Simulation summary

Compound, Space group, Functional, Real part of the dielectric function at 633 nm, ε″(633 nm)
AuSb2P, Cm, r²SCAN, -13, 25
Ba2Pd4SnAs3, P-4m2, r²SCAN, -6.0, 8.9
CuAu7Al2, I4/mmm, r²SCAN, -18, 7.1
CaSc4O6, Cmcm, r²SCAN, -3.1, 1.8
WNi12Sn3, P4/mmm, r²SCAN, -8.9, 24
LaAu2GaAl, P4/nmm, r²SCAN, -6.3, 16
SrLa2MgN, P4/mmm, r2SCAN+rVV10, -0.89, 14
Mg2Pt2Sn, Immm, r²SCAN, -4.1, 8.1
Sr2PtGeN, P2_1/m, r²SCAN, 1.5, 1.8
Nd2RhSi3, P6/mmm, r²SCAN, 2.3, 17
Sc4Bi2AsSe, P2/m, r²SCAN, 8.8, 12
Ti3Mo2Ir, Cmmm, r²SCAN, -0.96, 28